DFT results

Task: estimate the DFT (r2SCAN) result for tetragonal MoCr₂Rh₅ in I4/mmm.
Answer: calculated band gap 0.0 eV

Q: What does hybrid DFT (HSE06) give for tetragonal Ba₂EuO₃Br in P4/nmm?
A: The calculated band gap is 3.4 eV.